Simulation summary

Cu2W5V3 (P4mm, tetragonal) was studied in DFT-r2SCAN, where its formation energy per atom equals -0.01 eV per atom.